Within r2SCAN+U, LiCoPO4F [P-1, triclinic] is found to have a free path beyond which half of the heat is carried at 300 K by the Boltzmann equation in r2SCAN+U of 22.4 nm and a share of the heat-carrying phonons' scattering that is by four-phonon collisions at 300 K by the Boltzmann equation in r2SCAN+U of 11.8 %.
Within HSE06 with spin-orbit coupling where it matters, at 300 K, BeTe [P6_3mc, hexagonal] is found to have a density-of-states mass of the electrons in HSE06 of 2.42 mₑ.
Within r2SCAN, Nb6PtPb [Pm-3] is found to have a formation energy of -0.16 eV per atom.
Within Boltzmann equation in r2SCAN, Pd6ThO8 [Fm-3m] (temperature: 300) is found to have a mean lattice thermal conductivity in r2SCAN at 300 K of 32.9 W/(m K), a lattice thermal conductivity in its worst direction at 300 K by the Boltzmann equation in r2SCAN of 32.92 W/(m K), a ratio of the best direction's lattice thermal conductivity to the worst's at 300 K by the Boltzmann equation in r2SCAN of 1.00, a mean width of the phonons, as a share of their frequency, at 300 K by the Boltzmann equation in r2SCAN of 0.23 % and a share of the lattice thermal conductivity that is tunnelling between modes at 300 K by the Boltzmann equation in r2SCAN of 0.68 %.
Within HSE06, TiMgN2 [I-42d, tetragonal] (temperature: 300) is found to have a lattice thermal conductivity along c at 300 K by the Boltzmann equation in HSE06 of 64.32 W/(m K).
PtNiO4 [P2/m, monoclinic] (temperature: 300) was studied in Boltzmann equation in PET-MAD, on a structure that the potential relaxed and DFT didn't, where its share of the lattice thermal conductivity that is tunnelling between modes at 300 K by the Boltzmann equation in a learned potential equals 0.35 %, its share of the heat-carrying phonons' scattering that is by four-phonon collisions at 300 K by the Boltzmann equation in a learned potential equals 3.4 %, its free path beyond which half of the heat is carried at 300 K by the Boltzmann equation in a learned potential equals 72.5 nm, its lattice thermal conductivity along a at 300 K by the Boltzmann equation in a learned potential equals 26.43 W/(m K), its lattice thermal conductivity along b at 300 K by the Boltzmann equation in a learned potential equals 55.65 W/(m K) and its lattice thermal conductivity along c at 300 K by the Boltzmann equation in a learned potential equals 29.48 W/(m K).
Within r2SCAN, Ru4Fe8Ta11Hf2Sr5Sb13S5 [P-4m2, tetragonal] is found to have a volume of 20.3 Å³ per atom.
Within Boltzmann equation in r2SCAN+U, PdCuO2 [Pmmm, orthorhombic] (temperature: 300) is found to have a mean width of the phonons, as a share of their frequency, at 300 K by the Boltzmann equation in r2SCAN+U of 0.70 % and a share of the lattice thermal conductivity that is tunnelling between modes at 300 K by the Boltzmann equation in r2SCAN+U of 0.18 %.